Calculated properties

Q: What does harmonic transition-state theory on r2SCAN+rVV10//rev-vdW-DF2 give for the reaction MoF5* → MoF4* + F* on Mo(110) precovered with 10.7 NH per nm² (1.12 nm² cell) (remark: the same calculation in rev-vdW-DF2 missed its lab check on clean surfaces' barriers; the layer rearranges into a higher form than its reference, and a lower one may exist; an adsorbed state may be short-lived; it may split as it lands; the barrier may be too high, as the path starts above the reactants' lowest state; the saddle has no imaginary mode on a rigid slab; may be too fast, as any rise to the separated fragments isn't counted)?
A: The log10 of the forward rate constant in s⁻¹ (200 °C) is 7.9, the log10 of the forward rate constant in s⁻¹ (300 °C) is 8.8 and the log10 of the forward rate constant in s⁻¹ (400 °C) is 9.5.

Task: estimate the harmonic transition-state theory on optB88-vdW//rev-vdW-DF2 result for O3(ads) → O2(ads) + O(ads) on Ru(10-15) with 1.2 nm⁻² of preadsorbed 2,4-dimethylpentadienyl (1.69 nm² cell, dmpd: 2,4-dimethylpentadienyl) (remark: the same calculation in rev-vdW-DF2 missed its lab check on clean surfaces' barriers; an adsorbed state may be short-lived; it may split as it lands; no saddle was found on the path).
Answer: log10 of the forward rate constant in s⁻¹ (200 °C) 13.0, log10 of the forward rate constant in s⁻¹ (300 °C) 13.1, log10 of the forward rate constant in s⁻¹ (400 °C) 13.1 and log10 of the backward rate constant in s⁻¹ (300 °C, per site at unit coverages) -15.6

Task: estimate the harmonic transition-state theory on RPBE//rev-vdW-DF2 result for chd* → cyclo[CH2CHCHCHCHCH]* + H* over rhodium (111) precovered with 6.0 chlorine atoms per nm² (1.01 nm² cell, chd: 1,3-cyclohexadiene) (remark: the layer rearranges into a higher form than its reference, and a lower one may exist; may be too fast, as any rise to the separated fragments isn't counted; the reactant is unbound in this method, so this means little).
Answer: log10 of the forward rate constant in s⁻¹ (200 °C) 9.6, log10 of the forward rate constant in s⁻¹ (300 °C) 10.2 and log10 of the forward rate constant in s⁻¹ (400 °C) 10.6

Q: What does harmonic transition-state theory on rev-vdW-DF2 give for the reaction Al(C2H5)3Br* + ZrBr3* → Al(C2H5)2Br* + Zr(C2H5)Br3* on Al-terminated D023-ZrAl3(110) (remark: this method missed its lab check on barriers)?
A: The log10 of the forward rate constant in s⁻¹ (200 °C, per site at unit coverages) is 8.6, the log10 of the forward rate constant in s⁻¹ (300 °C, per site at unit coverages) is 9.2, the log10 of the forward rate constant in s⁻¹ (400 °C, per site at unit coverages) is 9.7 and the log10 of the backward rate constant in s⁻¹ (300 °C, per site at unit coverages) is 1.1.